DFT results

RbTl2NbO4 (Pmn21) | r²SCAN+rVV10 | layer electron affinity: 1.64 eV | layer thickness between outermost nuclei: 5.06 Å | layer spacing in the crystal: 7.30 Å | shortest contact between layers: 3.73 Å
Ca2SiS4 (Pnma), Li on Ca's site, site 4a at 0 0 0 | r²SCAN with HSE06 band edges | transition level above valence band (0/-1): 1.10 eV | transition level below conduction band (0/-1): 3.15 eV
AgCuTiTe3(20-1) surface (C2/m), top layer Te, then Te and TiTe | r²SCAN+rVV10 | tensile surface stress averaged over directions: 0.6 N/m
Ca2Ir2InSn3(010) surface (Cm), top layer Ca2Ir2InSn3, then Ca2Ir2InSn3 | DFT-r2SCAN | work function: 4.04 eV
Mg3Fe4V6O24 (P-1), (021) surface, ending in half a plane of O over O, O, O, O, half a plane of O and O, from the bulk band edges | r²SCAN+U | ionization potential: 8.20 eV
YAu3Si2(100) surface (C2/m), top layer Au, then Si | DFT-r2SCAN | work function: 5.11 eV
Pb0.745Sn0.255S (Fm-3m), random alloy | r²SCAN+rVV10 | mixing energy: 2.8 meV/atom | interaction parameter: 0.029 eV per shared site | density: 6.96 g/cm³ | volume above Vegard's law: 0.8 %
Cu2CdGeSe3S (Cm), point defect Fe(Cu), in the growth regime where the defect forms most readily | r²SCAN with HSE06 band edges | formation energy with Fermi level in mid gap: 0.49 eV
Bi2In4S9(100) surface (P21/m), top layer BiS3, then BiIn | r²SCAN+rVV10 | outer atoms move out from slab middle (Bi): -0.39 Å
Nb3Al2C (P4132), dilute point defect O(C) | DFT-r2SCAN | heat of solution at saturation: 0.83 eV | change of volume: -2.4 Å³ per solute atom
Pb2Te3 (C2/c), point defect V(Pb), in the growth regime where the defect forms most readily | r²SCAN+rVV10 with HSE06 band edges (remark: further charges may be stable) | formation energy with Fermi level at valence band top (charge -2): 0.67 eV
CoPd8(110) surface (I4/mmm), top layer 3 Pd, then CoPd2 | DFT-r2SCAN | moment within spheres of topmost atoms (Pd): 0.25 μB | moment within spheres of topmost atoms (Co): 2.40 μB
SmFe3(BO3)4(10-11) surface (R32), top layer O, then O and B, from the bulk band edges | r²SCAN+U (remark: 4f levels left out) | electron affinity: 4.41 eV
cubic double perovskite Ba2MgReO6 | DFT-r2SCAN | states at Fermi level with spin-orbit coupling: 0.33 per eV per atom
AgCu2PS4 (I-42m), self-trapped electron polaron | DFT-r2SCAN (remark: no self-trapped carrier was found) | trapping energy: 0.00 eV
Bi2Te2O7(010) surface (C2/m), top layer Bi, then 2 O, from the bulk band edges | DFT-HSE06 | ionization potential: 5.70 eV